Computed values

Task: estimate the HSE06 hybrid DFT result for O5 Sr2 Zn3 (space group Immm).
Answer: calculated band gap 2.00 eV

Task: estimate the r2SCAN meta-GGA result for the (110) surface of Re25Ge4 (space group I-43m).
Answer: surface energy 2.78 J/m2

Q: What does r2SCAN meta-GGA give for F7 K1 Mg1 Zr1 (space group P21/c)?
A: The calculated band gap is 6.85 eV.

Task: estimate the HSE06 hybrid DFT result for Bi1 Nb3 O10 (space group Fddd).
Answer: calculated band gap 2.20 eV

Q: What does HSE06 hybrid DFT give for Ba4 O10 Sr1 (space group I4/m)?
A: The calculated least direct gap is 3.95 eV and the calculated band gap with spin-orbit coupling is 3.94 eV.

Task: estimate the r²SCAN+rVV10 result for O4 Sb1 Sc1 (space group I41/a).
Answer: electrons' distance to the next band at their edge 1.04 eV, holes' least distance to the next band, among the states near their edge 0.42 eV, hole mass in the lightest direction 1.82 mₑ, hole mass in the heaviest direction 1.89 mₑ, distance from the holes' edge to the other spin's 0.00 eV and holes' distance to the next band at their edge 0.51 eV

Q: What does r²SCAN+rVV10 give for Ga1 O6 Sc1 Te1 (space group P42nm)?
A: The magnetic moment is 0.00 μB/atom.

Task: estimate the r²SCAN+rVV10 result for a neutral vacancy on the Ag sublattice (V_Ag) in Ag5 Cs10 Mn1 Ta4 Te20 (space group Fdd2) (Ag-rich conditions).
Answer: formation energy 0.88 eV

Task: estimate the r2SCAN meta-GGA result for C4 Pd1 Sr1 (space group P6/mmm).
Answer: mean surface energy of the equilibrium shape 0.58 J/m², share of the equilibrium shape on its main form of face 67 %, flatness of the equilibrium shape 6.6, elongation of the equilibrium shape 1, sphericity of the equilibrium shape 0.56 and formation energy of a 5 nm particle -0.064 eV per atom

Task: estimate the an optimally tuned hybrid (PBE-based) result for Al23 Ge2 N36 Y11 (space group P1).
Answer: tuned share of exact exchange at short range 23.7 % and spread of the Wannier function that it's tuned on 9.56 Å²

Q: What does r2SCAN meta-GGA give for the (0001) surface of Co3RuPd2 (space group P-3m1)?
A: The adsorption energy of whole H2O in r2SCAN is -0.49 eV.

Q: What does r2SCAN meta-GGA give for Al2 C5 W6 (space group P63/mmc)?
A: The magnetic moment is 0.00 μB/atom.

Q: What does r²SCAN+rVV10 give for the (20-1) surface of Na2CuVSe4 (space group C2)?
A: The ionization potential is 4.90 eV.

Q: What does RPA on RPBE's orbitals, for r²SCAN's lowest face give for Ba1 Hf2 O6 Sr1 (space group P4/mmm)?
A: The surface energy by the RPA is 1.31 J/m².

Q: What does r²SCAN+rVV10 give for Ga2 La3 Se7 (space group P21)?
A: The shear modulus is 23 GPa and the Young's modulus is 61 GPa.

Task: estimate the r²SCAN+rVV10 result for Ca4MgSe5 (space group I4/m).
Answer: shear modulus 38 GPa and Young's modulus 92 GPa